Calculated properties

With PBE, we obtain for a chlorine-on-phosphorus substitution in HfPSbTi in P63mc (1 out of 8) an a of 3.743 Å, a length of lattice vector c of 12.86 Å, an avg. dopant–NN distance (6 neighbors) of 2.622 Å and a per-atom volume change ΔV/V0 of 0.330 %.
Calculations on the (10-10) surface of Mg2PtSi in P63/mmc (3.7 Å film) with PBE (remark: doubtful: it includes the strain energy of another functional's geometry) yield a specific surface energy of 1.2 J m⁻².
Calculations on C2NbV in P-6m2 with PBEsol yield an electronic DOS in a window of about ±0.4 eV centered on the Fermi energy of 0.793 states/eV per atom, a spin polarization near the Fermi level of 1.40 % and a highest spin moment of any atom of 0.302 μB.
With PBE, we obtain for a (001)-oriented surface of BaSn in Cmcm (t_film = 9.5 Å) an electronic DOS in a window of about ±0.2 eV centered on the Fermi energy of 0.939 states/eV per atom.